Calculated properties

Calculations on neutral interstitial Rh in Pd3RhCa2Ge4 (P-4m2) (40-site supercell) with OFR2 yield an average DOS within approximately ±0.4 eV of the Fermi level of 0.455 states/eV per atom.
With r²SCAN+rVV10, we obtain for B substituting for C in Cr4AuGaC2 (P-6m2) (1 in 8) (remark: doubtful: the cells may be in different spin or electronic states, so their differences needn't come from the stated change) an average DOS within approximately ±0.4 eV of the Fermi level of 0.684 states/eV per atom.
Calculations on Re substituting for Mg in Mg2C3 (Pnnm) (4.17% Re) with r²SCAN+D3(BJ) yield a cell spin magnetic moment of 1 μB and a largest single-site spin moment (m_max) of 0.352 μB.
Calculations on a (001)-oriented film of AgPt5Mg6 (~14 Å slab cut parallel to {101} of the tetragonal parent structure, with In occupying the outermost Mg sites) with optB88-vdW yield a computed band-gap energy of 0.00 eV.
With DFT-PBEsol, we obtain for a Pb substitutional (14-fold site) in Cr (Pm-3n) (1-in-32 replacement) a ΔE_sub of 3.36 eV.
Calculations on the (100) surface of Sc5SbSe5 (C2/m) (11.5-Å-thick slab) with DFT (LDA) yield an average DOS within approximately ±0.2 eV of the Fermi level of 0.569 states/eV per atom.
Calculations on a Ta dopant on a Sc site (14-fold site) in ZnNiPt2Sc4 (R-3m) (1-in-16 replacement) with DFT (r2SCAN) yield an a of 4.617 Å, a lattice constant c of 22.56 Å, an average distance from the dopant site to its 14 nearest neighbors of 2.918 Å and a ΔV/V (per-atom volumes) of 0.039 %.
Calculations on the (10-10) surface of Ga4Pt2RhBa (R-3m) (3.7-Å-thick slab) with DFT (r2SCAN) yield a nearest-neighbor distance averaged over all atoms of 2.558 Å, a distance between the top and bottom atomic planes of the slab of 5.730 Å and a shortest interatomic distance of 2.318 Å.
Calculations on the (11-20) surface of Hf3TiAs4 (P3m1) (7.4 Å film) with hybrid DFT (HSE06) yield an average DOS within approximately ±0.2 eV of the Fermi level of 0.452 states/eV per atom.
With DFT (r2SCAN), we obtain for a neutral Ge vacancy in Hf5Ge3N (P6_3/mcm) (36-site supercell) an average DOS within approximately ±0.4 eV of the Fermi level of 0.431 states/eV per atom.
Calculations on the (11-20) surface of HfNbWC3 (P3m1) (9.5 Å film) with hybrid DFT (HSE06) (remark: doubtful: it includes the strain energy of another functional's geometry) yield a γ_surf of 3.08 J m-2.
With HSE12s, we obtain for W substituting for Nb (site 1 of 5) in Nb14ZnSn (P4/mmm) (1 in 28) an average DOS within approximately ±0.4 eV of the Fermi level of 0.857 states/eV per atom.
With DFT-PBEsol, we obtain for a (001)-oriented film of Sc2Y3 (t_film ≈ 8 Å, surface ∥ parent {11-21}_hex) a computed band-gap energy of 0.00 eV.
With r²SCAN+D3(BJ)-ATM, we obtain for the (010) surface of IrCaO4 (P2_1/c) (7.7-Å-thick slab) a magnetic moment of 0.17 μB per atom.
Calculations on a neutral Na-on-Fe antisite defect in FeAcNaH6 (P3m1) (54-site supercell) with DFT (r2SCAN) yield a cell spin magnetic moment of 1 μB and a largest single-site spin moment (m_max) of 0.348 μB.
With DFT (r2SCAN), we obtain for a Cl dopant on a S site (site 2 of 2) in AgY4SeS2 (P2/m) (1-in-8 replacement) an average DOS within approximately ±0.4 eV of the Fermi level of 0.516 states/eV per atom.
With DFT (r2SCAN), we obtain for a neutral In vacancy (site 1 of 3) in Ga5In3P7As (Pmm2) (32-atom supercell, referenced to the pure elements) a formation enthalpy of 4.47 eV.
Calculations on the (001) surface of InPt3Rh (Cmcm) (3.9-Å-thick slab) with rev-vdW-DF2 yield an average DOS within approximately ±0.2 eV of the Fermi level of 1.176 states/eV per atom.
With r²SCAN+SOC, we obtain for an Ag dopant on an Au site in L10 CuAu (doped with 6.25% silver) an average DOS within approximately ±0.4 eV of the Fermi level of 0.270 states/eV per atom.
Calculations on the (001) surface of GaNaAs (C2/m) (14.2-Å-thick slab) with vdW-DF-C09 (remark: doubtful: it includes the strain energy of another functional's geometry) yield a γ_surf of 0.34 J m-2.
Calculations on an As dopant on a Si site (site 2 of 2) in Ni2Pt4GeSi2 (Pm) (1-in-8 replacement) with DFT (r2SCAN) yield a ΔE_sub of 1.63 eV.
With r²SCAN+rVV10, we obtain for Ag3Cu2NiIr (Cm) (remark: doubtful: it includes the strain energy of another functional's geometry) a formation energy of 0.29 eV atom⁻¹.
With r²SCAN+SOC, we obtain for the (100) surface of CuPd7P2 (I4/mmm) (5.8-Å-thick slab) (remark: doubtful: it includes the strain energy of another functional's geometry) a γ_surf of 1.30 J m-2.
Calculations on the (010) surface of Ag2Sr2Ge (C2/c) (11.9-Å-thick slab) with DFT-PBEsol yield a γ_surf of 0.76 J m-2.